Computed values

crystal	symmetry	case	method	remark	result
Br2 I2 Sn1	#15	at 1.5 GPa	r2SCAN+D3(BJ)	doubtful	hole effective mass (harmonic mean over directions) 1.558 m0
rock salt indium(II) telluride	-	-1% uniaxial strain along [110]	r2SCAN meta-GGA	-	average DOS within approximately ±0.2 eV of the Fermi level 0.477 states/eV per atom; average band velocity magnitude at E_F 9.500 10⁵ m/s; strain energy 0.489 meV atom⁻¹; uniaxial stress σ (positive in tension) -0.459 GPa